{"compound": "SiBr2Cl2 (silicon dibromide dichloride)", "space_group": "#15", "system": "(10-1) surface plane", "method": "r²SCAN+rVV10", "surface energy [J/m²]": 0.09}